* Pt in Fm-3m, kink in the A-type step on the (111) surface, calculated on vicinal (9 7 13) with 9.3 Å wide terraces and a kink–kink distance of 6.9 Å, no reconstruction: r2SCAN+rVV10 on rescaled PBEsol geometries (remark: this method missed its lab check) formation energy per kink 193 meV, inverse linear density of thermal kinks estimated at 25 °C with no kink–kink interaction 250 nm, inverse linear density of thermal kinks estimated at 200 °C with no kink–kink interaction 16 nm, inverse linear density of thermal kinks estimated at 400 °C with no kink–kink interaction 4.1 nm
* Rh in Fm-3m, single B-step kink (close-packed step, triangular microfacet) on (111), calculated on vicinal (17 19 9) with 7.7 Å wide terraces and a kink–kink distance of 12.0 Å, no reconstruction: DFT (PBEsol) (remark: the same calculation in r2SCAN+rVV10 missed its lab check) formation energy per kink 289 meV, inverse linear density of thermal kinks estimated at 25 °C with no kink–kink interaction 10000 nm, inverse linear density of thermal kinks estimated at 200 °C with no kink–kink interaction 160 nm, inverse linear density of thermal kinks estimated at 400 °C with no kink–kink interaction 20 nm
* Ir in Fm-3m, kink in the A step (close-packed, with a square microfacet) on the (111) surface, unreconstructed, from the vicinal (15 13 23) surface with kinks 12.2 Å apart and terraces 8.9 Å wide: RPBE on rescaled PBEsol geometries (remark: the same calculation in r2SCAN+rVV10 missed its lab check; not converged with the slab's thickness or the k-mesh) formation energy per kink 228 meV, inverse linear density of thermal kinks estimated at 25 °C with no kink–kink interaction 960 nm, inverse linear density of thermal kinks estimated at 200 °C with no kink–kink interaction 36 nm, inverse linear density of thermal kinks estimated at 400 °C with no kink–kink interaction 7.1 nm